Calculated properties

crystal; space group; system; measured; functional; remark; result
titanium mononitride; Fm-3m, cubic; on the lattice of ZrN; -; PET-OMAD-S (machine-learned potential); without LO-TO splitting; highest zone-center phonon frequency 321 cm⁻¹
yttrium indium nitride (YIn3N4); Pm-3m, cubic; -; -; r2SCAN meta-GGA; doubtful: so small a gap may close between the k-points; calculated band gap 0.05 eV
titanium molybdenum carbide (TiMo3C4); P3m1, trigonal; -; -; PET-OMat-S (machine-learned potential); -; bulk modulus 197 GPa
In8Te2Se5S; -; sheet, +3% uniaxial strain in its plane, at right angles to a shortest lattice vector; -; HSE06@PBE; -; ionization potential 6.14 eV
gallium(III) nitride; P63/mmc, hexagonal; at 1.5 GPa; GaN (wurtzite, P63mc) at ambient pressure: hole mass = 0.8 m_e (approximate); r²SCAN+rVV10; -; hole mass (harmonic mean over directions) 1.580 m_e
magnesium zinc oxide (Mg4Zn3O7); R3m, rhombohedral; -0.5% biaxial strain in the (0001) plane; -; PET-OMat-S+D3(BJ) (machine-learned potential); -; volume 9.5 Å³ per atom
In2AlPSb2; C2/m, monoclinic; at 6 GPa; -; GGA-PBE; -; "longest distance from In to its first shell of neighbours 3.070 Å; change in volume -12.86 %"
AuLi2AsTe4; P-42m, tetragonal; -2.4% biaxial strain in the (110) plane; -; GGA-PBEsol; -; volume 29.1 Å³ per atom
Hf2ZrS3Se3; P3m1, trigonal; -0.75% biaxial strain in the (0001) plane; -; r²SCANh; -; calculated band gap 0.87 eV
hafnium titanate; Pmmm, orthorhombic; -3.6% uniaxial strain along [100]; -; GGA-PBEsol; -; "hole mass (harmonic mean over directions) 3.112 m_e; energy relative to the unstrained cell 18.99 meV/atom; uniaxial stress, positive in tension -14.83 GPa"
LaSbSc2O6; R32, rhombohedral; at 8 GPa; -; r2SCAN meta-GGA; -; "lattice constant a 5.662 Å; lattice constant c 13.53 Å; density 5.921 g/cm³; mean distance to the nearest neighbour 2.101 Å; shortest distance from Sc to its first shell of neighbours 2.045 Å; longest distance from Sc to its first shell of neighbours 2.091 Å"
indium gallium telluride (InGa3Te4); P3m1, trigonal; +0.75% uniaxial strain along [1-100]; -; rVV10; -; mean transverse strain -0.246 %
carbon; -; sheet, +1.2% uniaxial strain in its plane, at right angles to a shortest lattice vector; -; LCBOP (force field); -; "energy relative to the unstrained cell 3.612 meV/atom; uniaxial stress, positive in tension 3.648 N/m"
SnGeN2; Ima2, orthorhombic; -; -; GGA-PBE; -; hole mass (harmonic mean over directions) 0.637 m_e
gallium aluminum oxide (GaAl3O6); R3, rhombohedral; +1% uniaxial strain along [11-20]; -; GGA-PBEsol; -; mean electron effective mass 0.37 electron masses
Ge2VSbTe5; P3m1, trigonal; -1.6% biaxial strain in the (0001) plane; -; r2SCAN meta-GGA; -; net magnetic moment 0.24 μB per atom